{"compound": "amorphous SiO2 with 4.1 F per nm²", "system": "etch step (*O)2SiF2 + HCl(g) → (*O)SiClF2 + *OH (HCl breaking the Si-O back bond; once the site has reacted with 1 HF), at the Si that starts bonded to F at 1.56, F at 1.57, O at 1.60 and O at 1.60 Å, whose 1.60 Å bond breaks, 1.45 nm² cell", "method": "RPBE//r2SCAN+rVV10", "remark": "r2SCAN+rVV10 missed its lab check on barriers; one patch of a glass that a learned potential made; one site of one small amorphous model; the surface is metastable, as it has a lower form", "activation energy from the adsorbed state [eV]": 1.59, "transition-state energy relative to the separated reactants [eV]": 1.63, "reverse activation energy [eV]": 1.26, "ΔE‡_overall (maximum of Ej − Ei with state j after state i) [eV]": 1.63}
{"compound": "wurtzite AlN with Mg on 8.33% of the cation sites and Ti on 8.33% of the cation sites", "system": "(0001) film at +3% biaxial strain, one quasi-random Al40Mg4Ti4N48 cell, lowest unconstrained path found for polarization reversal in 48 formula units", "method": "r2SCAN+rVV10", "remark": "not checked against measurements", "ferroelectric switching energy barrier [meV per formula unit]": 66.7}
{"compound": "hydroxylated rutile SnO2(110), with 4.7 terminal OH and 4.7 bridging OH per nm²", "system": "ordered monolayer of the aminosilane C16H37NSi (O-H* + R-SiMe2(NMe2) → O-SiMe2R* + HNMe2, R = dodecyl), 2.33 molecules/nm², 1 per cell", "method": "BEEF-vdW on rev-vdW-DF2 geometries", "remark": "this kind of calculation missed its lab check; sensitive to the slab's thickness; such changes were mostly too negative", "coating-induced vacuum level shift without band bending [eV]": -0.14}
{"compound": "the transition state in the aqueous cleavage of the Si-O bond of SiH(CH3)2-OSiH3 (a cluster model of a silylated oxide or low-k film) by H3PO4", "system": "3 further explicit waters, etchant at 1 mol/L, direct path with no adduct; at this point: Si-O forms, Si-O breaks and 2 H transfers", "method": "B3LYP-D4/C-PCM", "Si-O bond distance (bond to the leaving group) [Å]": 1.886, "abs(ν_imag) [cm^-1]": 495, "silicon–oxygen separation along the forming bond [Å]": 2.077, "angle between the incoming and leaving groups at the reaction center [deg]": 169}